- amorphous indium scandium oxide (In:Sc = 5:1 in atomic ratio) with interstitial hydrogen, mean over sites: HSE06 (relaxed in HSE06) + transition-state theory with r2SCAN prefactors (remark: a learned potential made the glass; not checked against measurements; only 4 of 12 sites gave a value; in r2SCAN it would probably ionise first at most sites) log10 of the lowest-barrier hop's rate per second (charge -1, from H on metal to a hydroxyl, at 100 °C) 0.3, log10 of the lowest-barrier hop's rate per second (charge -1, from H on metal to a hydroxyl, at 250 °C) 4.0, log10 of the lowest-barrier hop's rate per second (charge -1, from H on metal to a hydroxyl, at 400 °C) 6.1
- OsAl (Pm$\bar{3}$m), rhenium diffusion by exchange with a vacancy, on Al's site, paired with a vacancy of Al: optB86b-vdW on r2SCAN geometries (remark: not checked against measurements; activation energies built on it missed their lab check) migration barrier (in all three dimensions) 5.11 eV, top of the highest hop in which the guest moves (above the lowest guest-vacancy pair) 5.11 eV